{"compound": "monoclinic PdSnSe4 (palladium tin selenide)", "space_group": "C2/m", "system": "sheet, 1L nanosheet", "method": "HSE06+BSE", "binding energy of the lowest zero-momentum exciton [eV]": 0.492}